[r2SCAN+rVV10//rev-vdW-DF2] chd* → cyclo[CH2CHCHCHCHCH]* + H* on the (0001) facet of Ru precovered with 2.9 CH2CHCH2 per square nanometre, 1.02 nm² cell, chd: 1,3-cyclohexadiene (remark: the same calculation in rev-vdW-DF2 missed its lab check on clean surfaces' barriers): activation barrier from the adsorbed reactant = 0.19 eV, energy of the transition state less that on the clean surface, both relative to the gas = 0.95 eV
[r2SCAN+rVV10//rev-vdW-DF2] N(CH3)3 release from AlH3(N(CH3)3)* on Rh(111) precovered with 11.9 Al per nm², leaving AlH3* and N(CH3)3*, surface cell area 1.01 nm² (remark: the same calculation in rev-vdW-DF2 missed its lab check on clean surfaces' barriers; the barrier may be too high, as the path starts above the reactants' lowest state; the saddle has no imaginary mode on a rigid slab; the surface itself rearranges; the layer rearranges into a higher form than its reference, and a lower one may exist; the search may have missed a lower arrangement of the layer; the saddle is mainly another motion than the bond's breaking; the slab's lower magnetic state isn't used; further bonds break past the saddle): activation barrier from the adsorbed reactant = 0.28 eV, energy of the transition state relative to the gas-phase reactant = -1.83 eV
[optB88-vdW//rev-vdW-DF2] CHC(O)CC(O)O(a) → CC(O)CC(O)O(a) + H(a) on the Ir(100) facet (remark: the same calculation in rev-vdW-DF2 missed its lab check): activation barrier from the adsorbed reactant = 1.04 eV
[rev-vdW-DF2] H2O* → OH* + H* on Mo(110) precovered with 1.8 CH2CHCHCH2/nm², surface cell area 1.12 nm² (remark: this method missed its lab check on clean surfaces' barriers; the layer has a lower arrangement that the search missed): activation barrier from the adsorbed reactant = 0.33 eV, reverse activation barrier from the separately adsorbed products = 1.87 eV, energy of the transition state less that on the clean surface, both relative to the gas = 0.04 eV
[RPBE//rev-vdW-DF2] reaction SiN(C(CH3)(NCH3))(CH3)* → Me-amd* + Si* on Co/Si-terminated CoSi2(110), Me-amd: N,N'-dimethylacetamidinate: activation barrier from the adsorbed reactant = 1.08 eV
[RPBE//rev-vdW-DF2] SiH3CH3* → CH3* + SiH3* on tetragonal WSi2(112) (Si-terminated) with 6.4 Br/nm² preadsorbed, surface cell area 1.24 nm² (remark: the surface itself rearranges; the layer has a lower arrangement that the search missed; the layer rearranges into a higher form than its reference, and a lower one may exist; only an estimate, as no saddle converged; the reactant is unbound in this method, so this means little): activation barrier from the adsorbed reactant = 3.52 eV
[r2SCAN+rVV10//rev-vdW-DF2] the reaction CH2NC* → CHNC* + H* on Al/Ru-terminated RuAl(110) (remark: the same calculation in rev-vdW-DF2 missed its lab check; the barrier may be far too high, as the path may not begin at the reactant's lowest pose; the slab's lower magnetic state isn't used): activation barrier from the adsorbed reactant = 0.44 eV
[rev-vdW-DF2] Pt(111): cyclo[C(O)CCH2CH2CHCCH2CH2]* → cyclo[C(O)CCHCH2CHCCH2CH2]* + H* (remark: this method missed its lab check): activation barrier from the adsorbed reactant = 0.46 eV
[rev-vdW-DF2] adsorbed SiF3CH3 splitting into adsorbed CH3 and SiF3 on tetragonal MoSi2(110) with Mo/Si termination (remark: this method missed its lab check; DFT didn't follow the whole path): activation barrier from the adsorbed reactant = 0.88 eV, energy of the transition state relative to the gas-phase reactant = 0.48 eV
[rev-vdW-DF2] elementary step CCHCHCHC* → CCHCHCC* + H* over Al/Co-terminated CoAl(110) with 13.2 Al adatoms per nm², surface cell area 0.91 nm² (remark: this method missed its lab check on clean surfaces' barriers; the surface itself rearranges): activation barrier from the adsorbed reactant = 1.38 eV, reverse activation barrier from the separately adsorbed products = 1.02 eV, energy of the transition state less that on the clean surface, both relative to the gas = 0.79 eV
[rev-vdW-DF2] splitting of surface-bound SiBrI into surface-bound SiI and one bromine adatom on the silicon/titanium-terminated (131) face of C54 TiSi2 (a-axis shortest, c-axis longest) (remark: this method missed its lab check; a bond is so stretched that an adsorbate may be little more than its pieces; further bonds break past the saddle): activation barrier from the adsorbed reactant = 0.00 eV
[rev-vdW-DF2] CH2CCH2* → CH2CCH* + H* on the Al-terminated NiAl(100) surface (remark: this method missed its lab check): activation barrier from the adsorbed reactant = 1.01 eV, energy of the transition state relative to the gas-phase reactant = -1.81 eV
[RPBE//rev-vdW-DF2] reaction Co(iPr-dad)2* → Co(iPr-dad)* + iPr-dad* on Co/Si-terminated CoSi(100) precovered with 15.4 Si per nm², 1.56 nm² cell, iPr-dad: 1,4-diisopropyl-1,4-diazabutadiene (remark: the surface itself rearranges; an adsorbed state may be short-lived; the barrier may be far too high, as the path may not begin at the reactant's lowest pose; the layer is metastable; only an estimate, as no saddle converged): activation barrier from the adsorbed reactant = 1.09 eV
[rev-vdW-DF2] Si2Cl6(ads) → SiCl2SiCl3(ads) + Cl(ads) on Si-terminated NbSi2(10-12), N(CH3)2-precovered at 3.3 nm⁻², surface cell area 1.53 nm² (remark: this method missed its lab check on clean surfaces' barriers; an adsorbed state may be short-lived; the layer rearranges into a higher form than its reference, and a lower one may exist; the search may have missed a lower arrangement of the layer; getting through the layer probably has a higher barrier): activation barrier from the adsorbed reactant = 0.06 eV
[rev-vdW-DF2] the reaction cyclo[CCH(O)CHCHCH]* → cyclo[C(O)CCHCHCH]* + H* on Cu(111) (remark: this method missed its lab check): activation barrier from the adsorbed reactant = 0.44 eV
[RPBE//rev-vdW-DF2] the reaction Zr(N(CH3)2)3(Cp)* → Zr(cyclo[CCHCHCHCH])(N(CH3)2)3* + H* on Al-terminated D023-ZrAl3(110) (remark: the reactant is unbound in this method, so this means little): activation barrier from the adsorbed reactant = 0.83 eV
[RPBE//rev-vdW-DF2] step HCl* → Cl* + H* on the Si-terminated PtSi(011) surface, axes b < a < c, with a F precoverage of 10.1 nm⁻², surface cell area 1.58 nm² (remark: the surface itself rearranges; the layer rearranges into a lower form than its reference; an adsorbed state may be short-lived; the layer has a lower arrangement that the search missed; the barrier may be far too high, as the path may not begin at the reactant's lowest pose; counts from the reactant's rearranged layer; the top may be too high, as its layer is in a higher form than the reactant's; may include a further rebuilding of the surface; the saddle is mainly another motion than the bond's breaking): activation barrier from the adsorbed reactant = 0.99 eV
[rev-vdW-DF2] CH3CHCH2* → CH3CHCH* + H* on η2-CuAl(001) (Al/Cu-terminated, axis convention b < c < a) (remark: this method missed its lab check): activation barrier from the adsorbed reactant = 1.26 eV, energy of the transition state relative to the gas-phase reactant = -0.01 eV
[rev-vdW-DF2] CH3CH2CH2CH* → CH3CH2CH2C* + H* on the Al-terminated Ni2Al3(10-11) surface (remark: this method missed its lab check): activation barrier from the adsorbed reactant = 1.33 eV
[rev-vdW-DF2] the reaction SiCl4* → SiCl3* + Cl* on Si-terminated TaSi2(10-12) precovered with 6.5 CH3O per nm², 1.53 nm² cell (remark: this method missed its lab check on clean surfaces' barriers; the barrier may be too high, as the path starts above the reactants' lowest state; the surface itself rearranges; the layer rearranges into a higher form than its reference, and a lower one may exist; the barrier may be too low, as DFT didn't follow the whole path): activation barrier from the adsorbed reactant = 1.32 eV, energy of the transition state relative to the gas-phase reactant = 1.01 eV
[rev-vdW-DF2] the reaction Cu(CH3)* → Cu* + CH3* on Al/Cu-terminated θ-CuAl2(101) (remark: this method missed its lab check): activation barrier from the adsorbed reactant = 0.03 eV
[r2SCAN+rVV10//rev-vdW-DF2] the reaction Sc(cyclo[C(CH2)CHCHCHCH])(MeCp)* → Sc(MeCp)* + cyclo[C(CH2)CHCHCHCH]* on Sc/Si-terminated ScSi(010) (axes c < a < b) (remark: the same calculation in rev-vdW-DF2 missed its lab check; DFT didn't follow the whole path): activation barrier from the adsorbed reactant = 1.72 eV
[rev-vdW-DF2] the reaction Al(C2H5)3* → Al(C2H5)2* + C2H5* on Al/Sc-terminated Al3Sc(111) precovered with 3.4 N(CH3)2 per nm², 1.16 nm² cell (remark: this method missed its lab check on clean surfaces' barriers; the layer rearranges into a higher form than its reference, and a lower one may exist): activation barrier from the adsorbed reactant = 0.76 eV
[r2SCAN+rVV10//rev-vdW-DF2] SiH2I2(a) → SiHI2(a) + H(a) on Si-terminated Mo3Si(110) predosed to a coverage of 7.4 Br atoms/nm², surface cell area 1.35 nm² (remark: the same calculation in rev-vdW-DF2 missed its lab check on clean surfaces' barriers; the layer rearranges into a higher form than its reference, and a lower one may exist; only an estimate, as no saddle converged): activation barrier from the adsorbed reactant = 0.93 eV